Calculations on Al₆CoRh in R3m, rhombohedral with SevenNet-0 (machine-learned potential) yield a C44 of 24.27 GPa, a VRH Poisson's ratio of 0.363, a longitudinal acoustic velocity (polycrystalline average) of 5.429 km/s, a shear sound speed (polycrystalline) of 2.521 km/s and a Debye temperature (elastic) of 341.1 K.
With SevenNet-l3i5 (machine-learned potential), we obtain for CoGe₃Lu in I4mm, tetragonal a C44 of 8.49 GPa, a VRH Poisson's ratio of 0.435, a longitudinal acoustic velocity (polycrystalline average) of 3.747 km/s, a shear sound speed (polycrystalline) of 1.266 km/s and a Debye temperature (elastic) of 164.4 K.
Calculations on MgScTa in I4mm (on the lattice of MgScZr) with MACE-MPA-0 (machine-learned potential) yield a C44 of 46.15 GPa, a VRH Poisson's ratio of 0.271, a longitudinal acoustic velocity (polycrystalline average) of 3.600 km/s, a shear sound speed (polycrystalline) of 2.016 km/s and a Debye temperature (elastic) of 234.6 K.
With LDA, we obtain for Sc3Sn in Pm-3m a C44 of 45.79 GPa, a VRH Poisson's ratio of 0.302, a longitudinal acoustic velocity (polycrystalline average) of 4.959 km/s, a shear sound speed (polycrystalline) of 2.640 km/s and a Debye temperature (elastic) of 318.0 K.
Calculations on delafossite silver indium oxide in R3̄m, rhombohedral with SevenNet-l3i5 (machine-learned potential) yield a C44 of 11.29 GPa and a VRH Poisson's ratio of 0.382.
With SevenNet-0 (machine-learned potential), we obtain for B₂Co₉Ge₄ in I4̄2m, tetragonal a C44 of 40.46 GPa, a VRH Poisson's ratio of 0.372, a longitudinal acoustic velocity (polycrystalline average) of 5.470 km/s, a shear sound speed (polycrystalline) of 2.470 km/s and a Debye temperature (elastic) of 374.8 K.
With PBEsol, we obtain for Ga5AlSb3As3 in P3m1 a C44 of 29.75 GPa, a VRH Poisson's ratio of 0.263, an empirically predicted hardness H_V of 4.937 GPa, a longitudinal acoustic velocity (polycrystalline average) of 4.430 km/s, a shear sound speed (polycrystalline) of 2.512 km/s and a Debye temperature (elastic) of 281.5 K.
Calculations on LiAgIn2Se4 in I-4 with MACE-MPA-0 (machine-learned potential) yield a C44 of 19.28 GPa, a VRH Poisson's ratio of 0.330, a longitudinal acoustic velocity (polycrystalline average) of 3.219 km/s, a shear sound speed (polycrystalline) of 1.622 km/s and a Debye temperature (elastic) of 178.4 K.
With PET-OMat-S (machine-learned potential), we obtain for Al₃CuIrNiSc₃ in P6̄2m, hexagonal a C44 of 45.00 GPa, a VRH Poisson's ratio of 0.393, a longitudinal acoustic velocity (polycrystalline average) of 4.871 km/s, a shear sound speed (polycrystalline) of 2.044 km/s and a Debye temperature (elastic) of 267.9 K.
With MACE-MPA-0 (machine-learned potential), we obtain for ordered Ba₁.₅Sr₀.₅Ti₂O₅ in I4/mmm, tetragonal a C44 of 52.09 GPa, a VRH Poisson's ratio of 0.276, a longitudinal acoustic velocity (polycrystalline average) of 6.046 km/s, a shear sound speed (polycrystalline) of 3.363 km/s and a Debye temperature (elastic) of 454.7 K.
With PET-OMat-S (machine-learned potential), we obtain for MnSe₈Ti₄ in R3̄m, rhombohedral a C44 of 19.13 GPa, a VRH Poisson's ratio of 0.243, a longitudinal acoustic velocity (polycrystalline average) of 3.842 km/s, a shear sound speed (polycrystalline) of 2.239 km/s and a Debye temperature (elastic) of 264.1 K.
Calculations on Mg₃Se₅TeZn₃ in P3m1, trigonal with PET-OMat-S+D3(BJ) (machine-learned potential) yield a C44 of 14.65 GPa, a VRH Poisson's ratio of 0.343, a longitudinal acoustic velocity (polycrystalline average) of 4.210 km/s, a shear sound speed (polycrystalline) of 2.060 km/s and a Debye temperature (elastic) of 234.9 K.
With PET-OMAD-S (machine-learned potential), we obtain for S₄Sb₃ in P6₃/m, hexagonal a C44 of 22.66 GPa, a VRH Poisson's ratio of 0.308, a longitudinal acoustic velocity (polycrystalline average) of 3.465 km/s, a shear sound speed (polycrystalline) of 1.825 km/s and a Debye temperature (elastic) of 211.5 K.
Calculations on LiLuTe₂ in R3̄m, rhombohedral with PET-OMAD-S+D3(BJ) (machine-learned potential) yield a C44 of 32.30 GPa, a VRH Poisson's ratio of 0.259, a longitudinal acoustic velocity (polycrystalline average) of 3.233 km/s, a shear sound speed (polycrystalline) of 1.844 km/s and a Debye temperature (elastic) of 209.1 K.
Calculations on ScMnSnN in P-6m2 with MACE-MPA-0 (machine-learned potential) yield a C44 of 39.36 GPa, a VRH Poisson's ratio of 0.271, a longitudinal acoustic velocity (polycrystalline average) of 4.687 km/s, a shear sound speed (polycrystalline) of 2.626 km/s and a Debye temperature (elastic) of 344.0 K.
Calculations on C₂N₃Ta₂W₃ in P3m1, trigonal with MACE-MPA-0 (machine-learned potential) yield a C44 of 76.04 GPa, a VRH Poisson's ratio of 0.339, a longitudinal acoustic velocity (polycrystalline average) of 5.458 km/s, a shear sound speed (polycrystalline) of 2.694 km/s and a Debye temperature (elastic) of 411.3 K.
With HSE06, we obtain for GaAl4N2As3 in I-4m2 a C44 of 72.97 GPa, a VRH Poisson's ratio of 0.267, an empirically predicted hardness H_V of 8.838 GPa, a longitudinal acoustic velocity (polycrystalline average) of 6.585 km/s, a shear sound speed (polycrystalline) of 3.712 km/s and a Debye temperature (elastic) of 479.8 K.
Calculations on Ir₂Ti₂Zn in P4/mbm, tetragonal with MACE-MPA-0 (machine-learned potential) yield a C44 of 56.75 GPa and a VRH Poisson's ratio of 0.396.
With SevenNet-0 (machine-learned potential), we obtain for Co₆Ge₄Pd in P3m1, trigonal a C44 of 26.30 GPa, a VRH Poisson's ratio of 0.423, a longitudinal acoustic velocity (polycrystalline average) of 4.163 km/s, a shear sound speed (polycrystalline) of 1.517 km/s and a Debye temperature (elastic) of 215.9 K.
Calculations on Co₂F₆Pb in P3̄1m, trigonal with SevenNet-l3i5 (machine-learned potential) yield a C44 of 27.85 GPa, a VRH Poisson's ratio of 0.356, a longitudinal acoustic velocity (polycrystalline average) of 4.092 km/s, a shear sound speed (polycrystalline) of 1.936 km/s and a Debye temperature (elastic) of 262.8 K.
Calculations on MgHgZn2O4 in I-42m with MACE-MPA-0 (machine-learned potential) yield a C44 of 49.19 GPa, a VRH Poisson's ratio of 0.364, a longitudinal acoustic velocity (polycrystalline average) of 4.799 km/s, a shear sound speed (polycrystalline) of 2.219 km/s and a Debye temperature (elastic) of 311.4 K.
Calculations on VCo3 in I4/mmm with PET-OMat-S (machine-learned potential) yield a C44 of 159.4 GPa, a VRH Poisson's ratio of 0.258, a longitudinal acoustic velocity (polycrystalline average) of 6.405 km/s, a shear sound speed (polycrystalline) of 3.660 km/s and a Debye temperature (elastic) of 543.1 K.
Calculations on AlB2-type niobium diboride with MACE-MPA-0 (machine-learned potential) yield a C44 of 250.5 GPa, a VRH Poisson's ratio of 0.207, a longitudinal acoustic velocity (polycrystalline average) of 8.941 km/s, a shear sound speed (polycrystalline) of 5.437 km/s and a Debye temperature (elastic) of 843.1 K. When it is measured, the Debye temperature is 617 K (calorimetric, low temperature, acoustic modes only convention, low-temperature heat capacity).
With MACE-MPA-0 (machine-learned potential), we obtain for MoO₅Ta in P4/nmm, tetragonal a C44 of 34.58 GPa, a VRH Poisson's ratio of 0.334, a longitudinal acoustic velocity (polycrystalline average) of 4.941 km/s, a shear sound speed (polycrystalline) of 2.468 km/s and a Debye temperature (elastic) of 335.3 K.